Al4 C2 Si1 [R-3m] by DFT-r2SCAN -> formation energy -0.07 eV per atom
C1 Cr2 [P-3m1], no spin by DFT-r2SCAN -> shear modulus 162 GPa, Young's modulus 405 GPa